First-principles data

Calculations on bilayer WSSe along the AbA BcB → AbA CaC sliding path (bottom layer S-W-Se, top layer Se-W-S, read upward) (at +2% biaxial strain, sites lettered from the bottom, anions in capitals) with rev-vdW-DF2 (remark: not checked against measurements; sensitive to the choice of valence shells) yield an E_DW (shear wall, FK model) of 0.898 eV/nm, a line energy of a tensile domain wall in the Frenkel-Kontorova model of 1.417 eV/nm and a width of a tensile domain wall in the Frenkel–Kontorova model of 6.30 nm.